Calculated properties

[transition-state theory on ωB97M-V//r2SCAN+rVV10 with a CCSD(T) cluster correction] Si(100)-(2×1):H, one H per surface dimer atom, reaction Si-H* + SiHCl3 → Si-SiHCl2* + HCl (ligand exchange on a hydrogen-ended surface), in-plane supercell area 1.18 nm² (remark: not checked against measurements): log10 of the gas-surface reaction rate in s⁻¹ per free site at a reactant gas pressure of 1 Torr and 100 °C = -22.7, log10 of the gas-surface reaction rate in s⁻¹ per free site at a reactant gas pressure of 1 Torr and 200 °C = -17.5, log10 of the gas-surface reaction rate in s⁻¹ per free site at a reactant gas pressure of 1 Torr and 300 °C = -14.1, log10 of the gas-surface reaction rate in s⁻¹ per free site at a reactant gas pressure of 1 Torr and 400 °C = -11.7, log10 k (s⁻¹) for barrier crossing from the adsorbed state, 100 °C = -15.6, log10 k (s⁻¹) for barrier crossing from the adsorbed state, 200 °C = -9.6
[transition-state theory on HSE06-D3(BJ)//r2SCAN+rVV10] clean Si(001) 2×1, reaction SiHCl3(g) → SiCl3* + H* (dissociative adsorption) at the two atoms of one dimer (bare Ge and bare Ge), in-plane supercell area 2.36 nm² (remark: r2SCAN+rVV10 missed its lab check on barriers): log10 of the gas-surface reaction rate in s⁻¹ per free site at a reactant gas pressure of 1 Torr and 400 °C = 0.4, log10 of the gas-surface reaction rate in s⁻¹ per free site at a reactant gas pressure of 1 Torr and 600 °C = 0.7, log10 of the gas-surface reaction rate in s⁻¹ per free site at a reactant gas pressure of 1 Torr and 800 °C = 0.8, log10 of the gas-surface reaction rate in s⁻¹ per free site at a reactant gas pressure of 1 Torr and 1000 °C = 1.0, log10 k (s⁻¹) for barrier crossing from the adsorbed state, 400 °C = 7.1, log10 k (s⁻¹) for barrier crossing from the adsorbed state, 600 °C = 8.2
[transition-state theory on HSE06-D3(BJ)//r2SCAN+rVV10 with a ωB97M-V cluster correction] α-cristobalite SiO2(101) with 4.9 single silanols per nm², etch step (*CH2)(*O)2SiF + HF(g) → (*CH2)(*O)SiF2 + *OH (HF breaking the Si-O back bond; CH2 in place of one of the site's O neighbours), 1.63 nm² cell (remark: r2SCAN+rVV10 missed its lab check on barriers): log₁₀[r(1 Torr, 250 °C)/s⁻¹] for reaction from the gas phase (r per free site) = -7.5, log₁₀[r(1 Torr, 600 °C)/s⁻¹] for reaction from the gas phase (r per free site) = -3.5, log₁₀ of the surface reaction rate constant k (s⁻¹) from the adsorbed state at 25 °C = -15.7, log₁₀ of the surface reaction rate constant k (s⁻¹) from the adsorbed state at 250 °C = -3.6, log₁₀ of the surface reaction rate constant k (s⁻¹) from the adsorbed state at 600 °C = 2.9